{"compound": "HfTi3Zn2 intermetallic", "space_group": "P4mm", "method": "r²SCAN", "states at the Fermi level [per eV per atom]": 0.89}
{"compound": "tantalum manganese silicide TaMnSi", "space_group": "Pnma", "method": "r²SCAN", "states at the Fermi level per eV per atom of its element (Ta 5d)": 0.29, "states at the Fermi level per eV per atom of its element (Mn 3d)": 0.36, "states at the Fermi level per eV per atom of its element (Si 3p)": 0.048}
{"compound": "lanthanum palladium platinum silicide LaPdPtSi", "space_group": "P4/nmm", "method": "r²SCAN", "mean interband ε2 from 800 to 2500 nm": 18}
{"compound": "La(SeO4)F", "space_group": "C2/m", "method": "r²SCAN", "hole mass (normal to the ab plane) [m_e]": 3.6, "hole mass (along a) [m_e]": 12, "hole mass (along b) [m_e]": 39}
{"compound": "Tl2TiCl4F2", "space_group": "C2/m", "method": "r2SCAN+rVV10", "electron effective mass [electron masses]": 2.70}
{"compound": "KPtTeO6", "space_group": "P312", "method": "r²SCAN", "calculated band gap with spin-orbit coupling [eV]": 0.07}
{"compound": "Th11Ru12C18", "space_group": "I-43m", "method": "r²SCAN", "mean Bader basin volume (Th) [Å³]": 20.3, "mean Bader basin volume (Ru) [Å³]": 16.4, "mean Bader basin volume (C) [Å³]": 11.6}
{"compound": "Pd5Bi6 intermetallic", "space_group": "Immm", "method": "r²SCAN", "volume [Å³ per atom]": 22.9}